Task: estimate the r2SCAN result for Sb on a Si site at the Σ5 (310)[001] symmetric tilt grain boundary of CaF2-type NiSi₂ (X_Si substitutional at the GB, distance to GB plane 1.1 Å, one X atom per 0.92 nm²) (remark: not checked against measurements).
Answer: impurity segregation energy with respect to a substitutional lattice site in bulk NiSi₂ (negative if bound) -1.10 eV